Computed values

α-quartz SiO2(0001) with a geminal silanol density of 9.7 × 10^14 OH/cm², etch step (*O)SiF3 + HF(g) + H2O(g) → *OH + H2O(g) + SiF4(g) (HF breaking the last Si-O back bond, with H2O as the proton's relay; once the site has reacted with 1 HF), 1.44 nm^2 surface supercell by HSE06-D3(BJ)//r2SCAN+rVV10 (remark: r2SCAN+rVV10 missed its lab check on barriers; a higher saddle may lie on the way) => ΔETS (relative to the separated reactants) 0.04 eV